First-principles data

Compound & Space group & System & Method & Result \\
\hline
NaLiTeO₄ & I-4 & uniaxially strained by +2.4% along [110] & evGW0@r²SCAN & calculated energy band gap 6.79 eV \\
AgCu₅Sn₂ & Amm2 & - & PBEsol & heat of formation 0.02 eV/atom \\